At the r²SCAN level, Sr9Te2SeC9 (P-62m) (in the unit cell of Ca9Te2SeC9) shows an average electron effective mass of 1.27 m_e. According to PBEsol+U+SOC, NaLaRuH6 (F-43m) has an average electron effective mass of 0.69 m_e.